DFT results

4H-SiC (P63mc) with Al on 1.56% of the C sites (7.6×10²⁰ cm⁻³), periodic array of neutral dopants, site beside 4 Si (hexagonal), at the undoped r2SCAN lattice, site symmetry 3m / r²SCAN (remark: not checked against measurements; another form is close in energy, and other methods may prefer it) / average Al nearest-neighbor distance 2.204 angstrom / minimum nearest-neighbor bond length d_min of Al 2.195 angstrom / maximum nearest-neighbor (NN) distance d_max of Al 2.207 angstrom / displacement Δr of Al relative to the host lattice site 0.02 angstrom / M_tot per dopant 1 μ_B / average nearest-neighbor distance of the replaced atom in the undoped crystal 1.886 angstrom